Computed values

Crystal, Case, Method, Remark, Mean NN distance dNN of Cd [Å], Displacement Δr of Cd relative to the host lattice site [Å], Average first-shell distance around the replaced atom in the undoped lattice [Å]
F-43m BAs containing 5.7×10²⁰ cm⁻³ of Cd_B defects (1.56% of B sites), "ordered array of charge-neutral dopants, undoped r2SCAN cell parameters, dopant point group -43m", r2SCAN meta-GGA, not checked against measurements, 2.387, 0.00, 2.072